Calculated properties

At the r²SCAN with half a core hole level, the O atom (of those within 4 Å) whose 1s level changes most at an O vacancy (charge 0) in amorphous oxide of Ga and Zn in the atomic ratio 1:2 (remark: such values missed their lab check; a learned potential made the glass; some sites include a lasting rearrangement of the glass) shows a spectral centroid Ec of the O K-edge absorption over 528–548 eV at 1 eV broadening, calibrated using the measured ZnO peak and averaged over the 6 sites with 2 Ga + 1 Zn coordination of 539.02 eV, a spectral centroid Ec of the O K-edge absorption over 528–548 eV at 1 eV broadening, calibrated using the measured ZnO peak and averaged over the 5 sites with 1 Ga + 2 Zn coordination of 538.93 eV, a spectral centroid Ec of the O K-edge absorption over 528–548 eV at 1 eV broadening, calibrated using the measured ZnO peak and averaged over the 5 sites with 1 Ga + 3 Zn coordination of 538.95 eV, a centroid of the O K-edge X-ray absorption spectrum between 528 and 548 eV, broadened by 1 eV, aligned to the experimental peak of ZnO and averaged over the 8 sites where O is coordinated by 4 Zn of 538.87 eV, an average defect-induced shift in the oxygen K-edge absorption onset over 28 sites, each referenced to the same atom without the defect of -0.44 eV and a lowest value over 28 sites of the oxygen K-edge X-ray absorption onset shift, referenced to the same atom without the defect of -1.38 eV.